monoclinic BaBiCuSe3 (space group P21/m, no. 11)
functional: PBEsol
energy of formation: -0.9 eV/atom

monoclinic AlCu5Ni2Pt2 (space group C2, no. 5)
functional: r2SCAN
energy of formation: -0.2 eV/atom

cubic BaNiSn (space group P213, no. 198)
functional: PBEsol
energy of formation: -0.5 eV/atom

orthorhombic MoSSe3W (space group Pmc21, no. 26)
functional: LDA
remark: doubtful: it includes the strain energy of another functional's geometry
energy of formation: -0.7 eV/atom

monoclinic PSb3Sc5Se (space group Cm, no. 8)
functional: PBEsol
energy of formation: -1.2 eV/atom

monoclinic Au4BiNa2Rb6Sb3 (space group Cm, no. 8)
functional: BLYP
remark: doubtful: it includes the strain energy of another functional's geometry
energy of formation: -0.5 eV/atom

tetragonal Ga3Zr5 (space group I4/mcm, no. 140)
functional: LDA
remark: doubtful: it includes the strain energy of another functional's geometry
energy of formation: -0.6 eV/atom

Zn4Cd2SnO8 (space group I4/mmm)
functional: LDA
remark: doubtful: it includes the strain energy of another functional's geometry
energy of formation: -1.5 eV/atom

UBi2O6 (space group P-3m1)
functional: r²SCAN+D4
remark: doubtful: it includes the strain energy of another functional's geometry
energy of formation: -2.2 eV/atom

monoclinic CaCdRb4Sn2 (space group C2/m, no. 12)
functional: optB88-vdW
energy of formation: -0.3 eV/atom

orthorhombic digallium pentatelluride (Ga2Te5) (space group Cmc21, no. 36)
functional: LDA
remark: doubtful: it includes the strain energy of another functional's geometry
energy of formation: -0.2 eV/atom

Ag4Sn2Se5 (space group R-3m)
functional: BLYP
remark: doubtful: it includes the strain energy of another functional's geometry
energy of formation: -0.1 eV/atom

monoclinic CrS4Sb3Se4 (space group C2/m, no. 12)
functional: mBEEF
remark: doubtful: it includes the strain energy of another functional's geometry
energy of formation: -0.3 eV/atom

hexagonal C2SSiTi4 (space group P-6m2, no. 187)
functional: HSE06
remark: doubtful: it includes the strain energy of another functional's geometry
energy of formation: -1.2 eV/atom

La3Au3Al4Ga2 (space group Cm)
functional: PBEsol
energy of formation: -0.6 eV/atom

monoclinic As2Ga3P (space group Pm, no. 6)
functional: r²SCAN+D4
energy of formation: -0.5 eV/atom